{"formula": "w-AlN", "case": "substitutional tantalum impurity at the aluminum site (Ta(Al)), charge -1, spin 3/2, about Cs symmetry, nucleus: Ta with 5 N at 2.08 to 2.79 Å, part of the defect and with the most spin", "xc": "HSE06", "remark": "transition-metal guests' couplings missed their lab check; sensitive to the k-mesh; much of the isotropic part may be the PAW potential's error; the PAW potential made test molecules' isotropic parts too large; rough, as it's sensitive to the k-mesh; the orbital term is left out, and may be large; the isotropic part lacks core polarization; in a test radical the isotropic part was over 25% off the all-electron value", "principal ¹⁸¹Ta hyperfine value (smallest in size) [MHz]": -18.6, "principal ¹⁸¹Ta hyperfine value (middle in size) [MHz]": -97.1, "principal ¹⁸¹Ta hyperfine value (largest in size) [MHz]": -110}